DFT results

crystal	space group	case	method	result
tantalum phosphide	I41md	-	RPA@r²SCAN	formation energy -1.0 eV per atom
CaNiSi	P4/nmm	-	DFT-PBEsol	density of states within about 0.2 eV of the Fermi level 0.651 states/eV per atom; shear modulus (Hill average) 41.50 GPa; Young's modulus (Hill average) 103.4 GPa; elastic constant C11 152.8 GPa; elastic constant C12 27.95 GPa; elastic constant C13 44.38 GPa
CsKNa2Te2	P4mm	+2.4% (110) biaxial strain	DFT-r2SCAN	energy relative to the unstrained cell 4.164 meV/atom; mean in-plane stress, positive in tension 0.690 GPa
SrTiPt2Ga	I-4m2	-	HISS	volume 20 Å³ per atom